DFT-PBEsol predicts that half-Heusler LuPdSb (F-43m) (remark: without LO-TO splitting) has a maximum zone-center phonon frequency (no LO-TO splitting) of 161 cm^-1.
DFT-PBEsol gives AlCu2Ru (F-43m) a crystallographic density Dx of 8.536 g/cm3, a ⟨dNN⟩ of 2.526 Å, a cell parameter a of 5.834 Å and an average distance from the Ru site to its 8 nearest neighbors of 2.526 Å.